Calculations on digallium pentatelluride (Ga2Te5) (#87) with PBE yield a volume per atom of 33.5 Å³/atom.
With PBE, we obtain for W2MoSi6 (#69) a volume per atom of 13.6 Å³/atom.
With PBEsol, we obtain for AlBP2 (Pmc21) a volume per atom of 15.7 Å³/atom.
Calculations on AlBAs2 (#115) with PBEsol yield a volume per atom of 18.0 Å³/atom.
With PBEsol, we obtain for sulvanite-type copper vanadium selenide a volume per atom of 21.0 Å³/atom.
With SevenNet-l3i5 (machine-learned potential), we obtain for ordered Mg0.25Zn0.75O (#160) a volume per atom of 12.4 Å³/atom.
With PET-OMat-S (machine-learned potential), we obtain for BaPb (#11) a volume per atom of 43.0 Å³/atom.
Calculations on RuFe2Ni3 (#123) with PBEsol yield a volume per atom of 11.2 Å³/atom.
With LDA, we obtain for ordered MgS0.25Se0.75 (#160) a volume per atom of 24.5 Å³/atom.
Calculations on W4As4I3Br (Pm) with rev-vdW-DF2 yield a volume per atom of 22.6 Å³/atom.
With LDA, we obtain for ordered Sn0.5Ge0.5Te0.5Se0.5 (#6) a volume per atom of 26.4 Å³/atom.
With PBEsol, we obtain for MgZnSn2O6 (R3) a volume per atom of 11.4 Å³/atom.
With PET-MAD-S 1.6 (machine-learned potential), we obtain for CdZnPF (#187) a volume per atom of 18.5 Å³/atom.
Calculations on La2Y2Sc3AlO12 (#81) with MACE-MPA-0+D3(BJ) (machine-learned potential) yield a volume per atom of 12.2 Å³/atom.
Calculations on Sn3Se2Te (#164) with r2SCAN yield a volume per atom of 28.9 Å³/atom.
Calculations on LuYB8 (#26) with MACE-MPA-0 (machine-learned potential) yield a volume per atom of 9.9 Å³/atom.